crystal, system, theory, remark, result
"rearranged form of amorphous HfO2 with F, then modified (added HF: 0.8 per nm²)", "recoil ejection of H from the surface, single recoil event of 7.959 eV, H knocked outward at 0° to the surface normal, starting 2.64 Å below the highest atom, 1 H-O bond to the substrate, 1.19 nm² supercell at 0 K", r2SCAN molecular dynamics, a learned potential made the glass, height of the H atom above its initial position at 16.8 fs 3.50 Å; height of the H atom above its initial position at 23.24 fs 4.03 Å; height of the H atom above its initial position at 29.98 fs 4.50 Å
"Si(110), with one H on each top Si atom, then modified (added HF: 2.4 per nm²)", "recoil ejection of H from the surface, kick along the outward normal to the H atom, which has 1 H-Si bond to the surface and lies 0.70 Å below the highest atom, 1.25 nm² cell at 0 K, one trajectory after a recoil of 3.897 eV", r2SCAN molecular dynamics, -, height of the H atom above its initial position at 2.07 fs 0.53 Å; height of the H atom above its initial position at 4.71 fs 1.05 Å; height of the H atom above its initial position at 8.57 fs 1.56 Å; height of the H atom above its initial position at 13.94 fs 2.04 Å